Calculated properties

ordered Si0.5Ge0.25Sn0.25 (space group #25), ε_biax = +3% in the (001) plane | B3PW91 | calculated bandgap 1.01 eV
Si2BiO3 (space group #63) | rev-vdW-DF2 | cell volume per atom 18.9 Å3/atom
manganese tin tantalum oxide (MnSn2TaO8) (space group #65) | DFT-PBEsol | cell volume per atom 11.6 Å3/atom
SnGe12Pb3 (space group #6) | PET-OMat-S (machine-learned potential) (remark: without LO-TO splitting) | highest phonon wavenumber at q = 0 (without LO–TO splitting) 253 1/cm
KCuS (space group Cmcm) | DFT-HSE06 | calculated minimum vertical band gap 1.673 eV
AlB2-type TaB2 (space group #191) | DFT-r2SCAN | cell length a 3.092 Å | unit-cell edge length c 3.313 Å | calculated density 12.26 g/cm3 | average distance from each atom to its closest neighbor 2.002 Å | shortest Ta nearest-neighbour distance 2.435 Å | largest Ta–ligand distance in the first coordination shell 2.435 Å; vs experimental value: a = 3.078, c = 3.265 Å (AlB2 type), density 12.38 g/cm³
Al4Ga2Sb5P (space group #156) | PET-OMat-S (machine-learned potential) (remark: without LO-TO splitting) | highest phonon wavenumber at q = 0 (without LO–TO splitting) 339 1/cm
SnGa2NiAg2La3 (space group #44) | MACE-MPA-0 (machine-learned potential) | isotropic aggregate VS 1.833 km/s | Debye temperature from elastic constants 213.0 K